Calculated properties

Within rev-vdW-DF2, WSe₂, 6 layers, AbA CaC AbA BcB AbA BcB stacking (anion positions in capital letters, lowest atomic plane first) (remark: not checked against measurements) is found to have a mean on-site electrostatic potential of layer 2 with respect to that of layer 1 (layers labeled from the bottom) of 61.0 mV, a mean on-site electrostatic potential of layer 3 with respect to that of layer 2 (layers labeled from the bottom) of -52.1 mV, a mean on-site electrostatic potential of layer 4 with respect to that of layer 3 (layers labeled from the bottom) of -51.5 mV, a mean on-site electrostatic potential of layer 5 with respect to that of layer 4 (layers labeled from the bottom) of 50.2 mV and a mean on-site electrostatic potential of layer 6 with respect to that of layer 5 (layers labeled from the bottom) of -60.9 mV.